Calculated properties

crystal  method  remark  log10 of the rate constant in cm³ molecule⁻¹ s⁻¹ (100 °C, high-pressure limit)  log10 of the rate constant in cm³ molecule⁻¹ s⁻¹ (200 °C, high-pressure limit)  log10 of the rate constant in cm³ molecule⁻¹ s⁻¹ (300 °C, high-pressure limit)  log10 of the rate constant in cm³ molecule⁻¹ s⁻¹ (400 °C, high-pressure limit)
the gas-phase insertion SiH4 + GeH2 → GeH3SiH3  transition-state theory with Eckart tunneling on PBE0-D3(BJ)//ωB97X-D3(BJ)  the same calculation in ωB97M-V missed its lab check on rates; overstated, as the saddle lies below the reactants; may be far slower at low pressure  -9.3  -9.4  -9.5  -9.7